Calculated properties

## Si(100)-(2×1):H,NH$_2$ with one of each on every dimer and all NH$_2$ along the same edge of the row, C atom (in C5H2F6O2; bonded to 3 F and C; one of 2 alike) of reacted hexafluoroacetylacetone (enol) (inserted into a surface Si-Si bond), coverage 0.85 per nm²
r2SCAN ΔSCF on r2SCAN+rVV10 geometries results
remark: not checked against measurements; other products may be lower; less sure, as electrons probably drifted into a level that the hole pulls down
core-level C 1s binding-energy shift (relative to C bonded to 3 F and C in gaseous Hhfac, a mean over 2 such atoms): -2.11 eV
final-state (screening) part of the C 1s shift (relative to C bonded to 3 F and C in gaseous Hhfac, a mean over 2 such atoms): -1.28 eV

## α-cristobalite SiO$_2$(101) bearing 4.9 single silanols per nm² plus 2.5 added HCl per nm², one impact of a neutral 25 eV Ar atom, incident along the normal, aimed at a point 0.1 Å from the highest Si atom, on a line that passes 1.16 Å from H 0.5 Å above the top and 0.81 Å from O 0.1 Å below the top, slab at 0 K
r2SCAN molecular dynamics results
remark: one trajectory, not a mean
greatest depth of the Ar (below the host's highest atom, negative above it): 0.30 Å
closest approach of the projectile to any Cl atom: 2.60 Å
closest approach of the projectile to any H atom: 1.81 Å
closest approach of the projectile to any O atom: 1.73 Å
closest approach of the projectile to any Si atom: 2.01 Å

## Mn at the coincidence interface of Ru(0001) with N-terminated WC-type TaN(0001), one solute atom per 1.01 nm², matched at 16:13 surface cells, rotated by 13.9°, TaN strained by 2.2% and 2.2%
PBEsol results
remark: the same calculation in r2SCAN missed its lab check; an idealized interface, with no sites tried inside the TaN; the fracture surfaces are metastable
Rice-Wang change in the work of separation per solute atom (negative if embrittling) (solute on the Ru fracture surface): 0.57 eV

## nickel silicide (NiSi) [Pnma], random substitution of silicon by zirconium, 6.2 per 100 lattice sites, or 12% of the Si sites
PBEsol results
remark: many defects may have changed form on relaxing; a cell changed shape, which a film might not allow
shortest distance from Zr to the nearest Zr: 2.95 Å
shortest distance from Zr to the nearest Si: 2.70 Å
shortest distance from Zr to the nearest Ni: 2.40 Å
shortest distance from Si to the nearest Si: 2.44 Å
shortest distance from Si to the nearest Ni: 2.15 Å
shortest distance from Ni to the nearest Ni: 2.34 Å